r2SCAN+U run on orthorhombic FrNiAlF₆ (Imma, no. 74) finished: electrons per atom (filled shells, Ni 3d) = 8.1, band centre from the valence band top (filled shells, Ni 3d) = -1.64 eV, electrons per atom (filled shells, Al 3p) = 0.5, band centre from the valence band top (filled shells, Al 3p) = -5.03 eV, electrons per atom (filled shells, F 2p) = 5.7, band centre from the valence band top (filled shells, F 2p) = -3.35 eV
r2SCAN meta-GGA run on hexagonal YMn₆AlGe₅ (P6̄m2, no. 187) finished: electrons per atom (filled shells, Ge 4s) = 1.4, band centre from the Fermi level (filled shells, Ge 4s) = -8.86 eV, electrons per atom (filled shells, Ge 4p) = 3.0, band centre from the Fermi level (filled shells, Ge 4p) = -3.38 eV
r2SCAN+rVV10 run on RbAg2Br3 (Cmcm) finished: electrons per atom (filled shells, Rb 4p) = 6.0, band centre from the valence band top (filled shells, Rb 4p) = -9.92 eV, electrons per atom (filled shells, Ag 4d) = 9.9, band centre from the valence band top (filled shells, Ag 4d) = -2.50 eV, electrons per atom (filled shells, Br 4p) = 5.6, band centre from the valence band top (filled shells, Br 4p) = -2.03 eV
r2SCAN meta-GGA run on monoclinic CoRh₃Pt₂ (C2/m, no. 12) finished: electrons per atom (filled shells, Co 3d) = 7.6, band centre from the Fermi level (filled shells, Co 3d) = -2.85 eV, electrons per atom (filled shells, Rh 4d) = 8.2, band centre from the Fermi level (filled shells, Rh 4d) = -2.91 eV, electrons per atom (filled shells, Pt 5d) = 8.9, band centre from the Fermi level (filled shells, Pt 5d) = -3.86 eV
r2SCAN meta-GGA run on orthorhombic BaAgAuZn₂ (Imm2, no. 44) finished: electrons per atom (filled shells, Zn 3d) = 10, band centre from the Fermi level (filled shells, Zn 3d) = -7.43 eV
r2SCAN meta-GGA run on orthorhombic Cu₈ZnGe₂ (Immm, no. 71) finished: electrons per atom (filled shells, Cu 3d) = 9.8, band centre from the Fermi level (filled shells, Cu 3d) = -3.35 eV, electrons per atom (filled shells, Zn 3d) = 10, band centre from the Fermi level (filled shells, Zn 3d) = -7.65 eV, electrons per atom (filled shells, Ge 4s) = 1.6, band centre from the Fermi level (filled shells, Ge 4s) = -9.35 eV
r2SCAN+rVV10 run on monoclinic Rb₃Tl₄Cl₈ (C2/m, no. 12) finished: electrons per atom (filled shells, Rb 4p) = 6.0, band centre from the valence band top (filled shells, Rb 4p) = -9.93 eV, electrons per atom (filled shells, Tl 6s) = 1.8, band centre from the valence band top (filled shells, Tl 6s) = -4.01 eV, electrons per atom (filled shells, Tl 6p) = 0.8, electrons per atom (filled shells, Cl 3p) = 5.6
r2SCAN meta-GGA run on monoclinic RbRa₄O₅ (C2/m, no. 12) finished: electrons per atom (filled shells, Rb 4p) = 6.0, band centre from the Fermi level (filled shells, Rb 4p) = -10.44 eV, electrons per atom (filled shells, O 2p) = 5.3, band centre from the Fermi level (filled shells, O 2p) = -1.04 eV
r2SCAN meta-GGA run on CrPaSe4 (C2/c) finished: electrons per atom (filled shells, Cr 3d) = 4.7, band centre from the valence band top (filled shells, Cr 3d) = -2.33 eV, electrons per atom (filled shells, Pa 6d) = 2.7, electrons per atom (filled shells, Pa 5f) = 1.7, band centre from the valence band top (filled shells, Pa 5f) = -1.54 eV, electrons per atom (filled shells, Se 4p) = 4.4
r2SCAN meta-GGA run on orthorhombic AgAu₂Sn₂ (Immm, no. 71) finished: electrons per atom (filled shells, Sn 5p) = 2.6, band centre from the Fermi level (filled shells, Sn 5p) = -3.40 eV
r2SCAN meta-GGA run on tetragonal Mg₂NbRh₅B₂ (P4/mbm, no. 127) finished: electrons per atom (filled shells, Nb 4d) = 4.0, band centre from the Fermi level (filled shells, Nb 4d) = -3.42 eV, electrons per atom (filled shells, Rh 4d) = 8.3, band centre from the Fermi level (filled shells, Rh 4d) = -3.32 eV, electrons per atom (filled shells, B 2p) = 2.5, band centre from the Fermi level (filled shells, B 2p) = -4.84 eV
r2SCAN meta-GGA run on Sr2ScCrAsO3 (P4/nmm) finished: electrons per atom (filled shells, Sc 3d) = 1.3, band centre from the Fermi level (filled shells, Sc 3d) = -4.05 eV, electrons per atom (filled shells, Cr 3d) = 5.0, band centre from the Fermi level (filled shells, Cr 3d) = -1.85 eV, electrons per atom (filled shells, As 4s) = 1.7, band centre from the Fermi level (filled shells, As 4s) = -10.87 eV
r2SCAN meta-GGA run on BeSiAsP (Cc) finished: electrons per atom (filled shells, Si 3p) = 2.4, electrons per atom (filled shells, As 4s) = 1.4, band centre from the valence band top (filled shells, As 4s) = -11.08 eV, electrons per atom (filled shells, As 4p) = 3.6, band centre from the valence band top (filled shells, As 4p) = -3.10 eV, electrons per atom (filled shells, P 3p) = 3.7
r2SCAN+U run on SrV4O10 (Cm) finished: electrons per atom (filled shells, V 3d) = 2.9, band centre from the valence band top (filled shells, V 3d) = -4.63 eV, electrons per atom (filled shells, O 2p) = 4.8, band centre from the valence band top (filled shells, O 2p) = -4.26 eV
r2SCAN meta-GGA run on cubic Er₃Au₃Sb₄ (I4̄3d, no. 220) finished: electrons per atom (filled shells, Er 5d) = 2.1, band centre from the valence band top (filled shells, Er 5d) = -2.70 eV, electrons per atom (filled shells, Au 5d) = 9.6, band centre from the valence band top (filled shells, Au 5d) = -5.32 eV, electrons per atom (filled shells, Sb 5s) = 1.6, band centre from the valence band top (filled shells, Sb 5s) = -9.27 eV
r2SCAN meta-GGA run on trigonal La₂YO₃ (P3̄m1, no. 164) finished: electrons per atom (filled shells, O 2p) = 4.8, band centre from the Fermi level (filled shells, O 2p) = -5.63 eV
r2SCAN+rVV10 run on tetragonal Cu₂ZnMnTe₄ (I4̄2m, no. 121) finished: electrons per atom (filled shells, Cu 3d) = 9.7, band centre from the Fermi level (filled shells, Cu 3d) = -2.40 eV, electrons per atom (filled shells, Zn 3d) = 10, band centre from the Fermi level (filled shells, Zn 3d) = -6.88 eV, electrons per atom (filled shells, Mn 3d) = 5.4, band centre from the Fermi level (filled shells, Mn 3d) = -2.99 eV
r2SCAN meta-GGA run on rhombohedral YMn₄S₈ (R3̄m, no. 166) finished: electrons per atom (filled shells, Y 4d) = 1.7, electrons per atom (filled shells, Mn 3d) = 5.2, band centre from the Fermi level (filled shells, Mn 3d) = -3.74 eV, electrons per atom (filled shells, S 3p) = 4.7, band centre from the Fermi level (filled shells, S 3p) = -3.55 eV
r2SCAN meta-GGA run on hexagonal Sc₂CuAl₃ (P6₃/mmc, no. 194) finished: electrons per atom (filled shells, Sc 3d) = 1.9, band centre from the Fermi level (filled shells, Sc 3d) = -1.54 eV, electrons per atom (filled shells, Cu 3d) = 9.7, band centre from the Fermi level (filled shells, Cu 3d) = -3.60 eV, electrons per atom (filled shells, Al 3p) = 2.6, band centre from the Fermi level (filled shells, Al 3p) = -3.24 eV
r2SCAN meta-GGA run on monoclinic ZrMn₁₀Si₂ (P2₁, no. 4) finished: electrons per atom (filled shells, Zr 4d) = 3.3, band centre from the Fermi level (filled shells, Zr 4d) = -2.07 eV, electrons per atom (filled shells, Mn 3d) = 5.7, band centre from the Fermi level (filled shells, Mn 3d) = -3.01 eV, electrons per atom (filled shells, Si 3p) = 3.4, band centre from the Fermi level (filled shells, Si 3p) = -4.22 eV
r2SCAN meta-GGA run on Ba2In6Ga3 (P-62m) finished: electrons per atom (filled shells, Ga 4s) = 1.2, band centre from the Fermi level (filled shells, Ga 4s) = -6.58 eV, electrons per atom (filled shells, Ga 4p) = 2.4, band centre from the Fermi level (filled shells, Ga 4p) = -3.07 eV
r2SCAN meta-GGA run on orthorhombic ScMo₃B₄ (Amm2, no. 38) finished: electrons per atom (filled shells, Sc 3d) = 2.0, band centre from the Fermi level (filled shells, Sc 3d) = -2.74 eV, electrons per atom (filled shells, Mo 4d) = 5.1, band centre from the Fermi level (filled shells, Mo 4d) = -3.36 eV, electrons per atom (filled shells, B 2p) = 2.5, band centre from the Fermi level (filled shells, B 2p) = -4.69 eV
r2SCAN+rVV10 run on monoclinic BaGa₂HfCl₈ (P2/m, no. 10) finished: electrons per atom (filled shells, Ba 5p) = 6.0, band centre from the valence band top (filled shells, Ba 5p) = -12.23 eV, electrons per atom (filled shells, Ga 4s) = 2.0, band centre from the valence band top (filled shells, Ga 4s) = -2.72 eV, electrons per atom (filled shells, Ga 4p) = 0.8, electrons per atom (filled shells, Hf 5d) = 2.4
r2SCAN+rVV10 run on monoclinic C₁₄H₁₅BrO₃ (P2₁, no. 4) finished: electrons per atom (filled shells, Br 4p) = 5.1, band centre from the valence band top (filled shells, Br 4p) = -1.35 eV